Simulation summary

Compound & System & Functional & Remark & Orientationally averaged static dielectric constant & ε_a(0) & Zero-frequency dielectric constant for E ∥ b & c-axis static dielectric constant \\
\hline
anatase-type TiO2 doped with 1 Ti-site Sb and 1 O-site N per 8 formula units & lowest-energy configuration found, relaxed at zero stress, space group Cm, ideal anatase axes a ≤ b, single domain, clamped, 0 K & DFT-PBEsol & the same calculation in r2SCAN+rVV10 missed its lab check & 44.7 & 54.5 & 53.0 & 26.6 \\